According to HSE06, CuAg₂SbTe₄ in I4̄2m, #121 has a ΔE_f of -0.11 eV/atom.
At the LDA level, Sc₂SnTe₄ in R3̄m, #166 (remark: doubtful: it includes the strain energy of another functional's geometry) shows a ΔE_f of -0.88 eV/atom.
At the mBEEF level, VLu₂AsO₈ in I4̄m2, #119 shows a ΔE_f of -2.93 eV/atom.
According to LDA, Cs₂SiP₂ in Ibam, #72 (remark: doubtful: it includes the strain energy of another functional's geometry) has a ΔE_f of -0.55 eV/atom.
At the PET-OMat-S (machine-learned potential) level, CdSiPBi in I2₁2₁2₁, #24 shows a ΔE_f of 0.10 eV/atom.
At the PET-OMAD-S (machine-learned potential) level, Sb₂Ga₂PAs₃ in Pmm2, #25 shows a ΔE_f of 0.14 eV/atom.
According to PBEsol, Cu₂Cd₂SiGe in P6̄m2, #187 has a ΔE_f of 0.19 eV/atom.
At the LDA level, TiKF₂BrCl in I4/mmm, #139 (remark: doubtful: it includes the strain energy of another functional's geometry) shows a ΔE_f of -2.78 eV/atom.
According to optB88-vdW, copper(I) dicyanamide in Cmcm, #63 has a ΔE_f of 0.27 eV/atom.
At the rev-vdW-DF2 level, SnGaZr₄N₂ in P6̄m2, #187 (remark: doubtful: it includes the strain energy of another functional's geometry) shows a ΔE_f of -1.27 eV/atom.
According to r2SCAN, Zn₂IrGe in P6₃/mmc, #194 has a ΔE_f of -0.27 eV/atom.
At the r2SCAN level, PtV₆Si in Pm3̄, #200 shows a ΔE_f of -0.48 eV/atom.